Task: estimate the r2SCAN+rVV10 result for K2Ag2TiS4 (space group #21).
Answer: energy of formation -1.13 eV per atom

Task: estimate the r2SCAN+U+rVV10 result for Cs3PbMn2Br9 (space group #164).
Answer: energy of formation -1.57 eV per atom

Q: What does r2SCAN meta-GGA give for La2PdSi (space group #11)?
A: The energy of formation is -0.79 eV per atom.

Task: estimate the r2SCAN+rVV10 result for C28H18N4O2 (space group #2).
Answer: energy of formation 0.06 eV per atom

Q: What does r2SCAN meta-GGA give for Y2Ag7 (space group Cmcm)?
A: The energy of formation is -0.22 eV per atom.

Q: What does r2SCAN+rVV10 give for AgAuTe2 (space group #12)?
A: The energy of formation is -0.02 eV per atom.

Q: What does r2SCAN meta-GGA give for Sr(AsF6)(BF4) (space group #62)?
A: The energy of formation is -3.07 eV per atom.

Task: estimate the r2SCAN+rVV10 result for BaTaSbS6 (space group #149).
Answer: energy of formation -1.03 eV per atom

Task: estimate the r2SCAN meta-GGA result for Hg2Mo2O7 (space group #2).
Answer: energy of formation -1.64 eV per atom

Q: What does r2SCAN meta-GGA give for Ni6AsTe2 (space group I4mm)?
A: The energy of formation is -0.12 eV per atom.

Q: What does r2SCAN meta-GGA give for Li6BiSb (space group #166)?
A: The energy of formation is -0.68 eV per atom.

Task: estimate the r2SCAN meta-GGA result for Pd4Ag3Au (space group #139).
Answer: energy of formation -0.08 eV per atom

Q: What does r2SCAN meta-GGA give for Ti3Cu4Zn2 (space group #66)?
A: The energy of formation is -0.16 eV per atom.

Task: estimate the r2SCAN+rVV10 result for K2Pa2PuSe6 (space group #12).
Answer: energy of formation -1.68 eV per atom

Task: estimate the r2SCAN meta-GGA result for BaPd4Ga6 (space group #187).
Answer: energy of formation -0.59 eV per atom

Q: What does r2SCAN meta-GGA give for YTa6Sn6 (space group P6/mmm)?
A: The energy of formation is -0.24 eV per atom.

Task: estimate the r2SCAN meta-GGA result for Y2Al3 (space group Cmce).
Answer: energy of formation -0.48 eV per atom

Q: What does r2SCAN+rVV10 give for LiTl2AgTe4 (space group #82)?
A: The energy of formation is -0.31 eV per atom.

Q: What does r2SCAN meta-GGA give for TiV2B6 (space group P6/mmm)?
A: The energy of formation is -0.88 eV per atom.

Q: What does r2SCAN+rVV10 give for C15H9I2N (space group P-1)?
A: The energy of formation is 0.09 eV per atom.

Task: estimate the r2SCAN+rVV10 result for Sr2ScGaTe5 (space group Cmc21).
Answer: energy of formation -1.41 eV per atom

Task: estimate the r2SCAN meta-GGA result for YAu8 (space group #139).
Answer: energy of formation -0.29 eV per atom

Q: What does r2SCAN+U give for Na3Ca2MoO6 (space group C2/m)?
A: The energy of formation is -2.44 eV per atom.

Q: What does r2SCAN meta-GGA give for K3Cr(O2)4 (space group I-42m)?
A: The energy of formation is -1.27 eV per atom.